DFT results

Task: estimate the DFT-r2SCAN result for BaAg2SiS4 (I222).
Answer: mass density 4.56 g/cc, energy above the lowest-energy combination of other phases -27 meV per atom and cohesive energy 4.09 eV/atom

Q: What does r2SCAN+rVV10 give for La₂SbCl₂ (P3̄m1)?
A: The mass density is 5.18 g/cc, the energy above the lowest-energy combination of other phases is 38 meV per atom, the cohesive energy is 4.90 eV/atom and the DOS(EF) is 0.53 per eV per atom.

Task: estimate the DFT-r2SCAN result for Rh₃Se₈ (R3̄).
Answer: mass density 7.16 g/cc, energy above the lowest-energy combination of other phases -34 meV per atom, cohesive energy 3.78 eV/atom and DOS(EF) 0.27 per eV per atom

Task: estimate the DFT-r2SCAN result for Cu2MnGeSe4 (Pmn21).
Answer: mass density 5.30 g/cc, energy above the lowest-energy combination of other phases 12 meV per atom and cohesive energy 3.58 eV/atom
In the lab, it shows a density of 5.29 g/cm³ (orthorhombic, calculated from lattice parameters).

Task: estimate the r2SCAN+U result for V₃Ni₃Li₄Sb₂O₁₆ (Cm).
Answer: mass density 4.98 g/cc and energy above the lowest-energy combination of other phases 44 meV per atom

Task: estimate the r2SCAN+rVV10 result for IrIn₃₂Hg₇Se₂₄ (P1).
Answer: mass density 6.58 g/cc, energy above the lowest-energy combination of other phases 105 meV per atom, cohesive energy 2.94 eV/atom and DOS(EF) 0.10 per eV per atom

Q: What does DFT-r2SCAN give for Au2InGa (P21/m)?
A: The mass density is 12.31 g/cc, the energy above the lowest-energy combination of other phases is 24 meV per atom, the cohesive energy is 3.25 eV/atom and the DOS(EF) is 0.28 per eV per atom.

Q: What does r2SCAN+rVV10 give for Zr4O5N2 (I4cm)?
A: The mass density is 6.01 g/cc, the energy above the lowest-energy combination of other phases is -4 meV per atom and the cohesive energy is 7.54 eV/atom.

Task: estimate the r2SCAN+rVV10 result for Ag3PTe4 (I-42m) (no spin).
Answer: mass density 5.97 g/cc and cohesive energy 2.82 eV/atom

Task: estimate the DFT-r2SCAN result for MgBaGe (P4/nmm).
Answer: mass density 4.51 g/cc, cohesive energy 3.19 eV/atom and DOS(EF) 0.076 per eV per atom
Experiment gives it a density of 4.54 g/cm³ (anti-PbFCl type, directly measured density).

Q: What does r2SCANh give for SnTi₇Ca₃₂N₃₂ (P1)?
A: The mass density is 3.20 g/cc and the energy above the lowest-energy combination of other phases is 1 meV per atom.

Q: What does DFT-r2SCAN give for W₈Ti (R3̄)?
A: The mass density is 17.68 g/cc, the energy above the lowest-energy combination of other phases is -2 meV per atom, the cohesive energy is 7.66 eV/atom and the DOS(EF) is 0.40 per eV per atom.